First-principles data

bare TiN(100) versus amorphous SiO2 with 4.1 OH per nm², initial uptake of bis(tert-butylimido)bis(dimethylamido)molybdenum after the inhibitor butanal (100 Pa; a layer with a one-molecule gap in each cell wherever it stays), precursor at 10 Pa | transition-state theory on rev-vdW-DF2//r²SCAN+rVV10 (no better than guessing on published processes) (remark: this method missed its lab check on sticking probabilities; first steps on ideal surfaces, not a film's selectivity; one patch of a glass that a learned potential made; the slab has a lower form; this approach missed its lab check on selectivity; uptake on SiO2 may be too high; uptake on TiN(100) is rough) | log₁₀ of the uptake-rate ratio of TiN(100) to SiO2 at 150 °C: -33.5 | log₁₀ of the uptake-rate ratio of TiN(100) to SiO2 at 250 °C: -29.8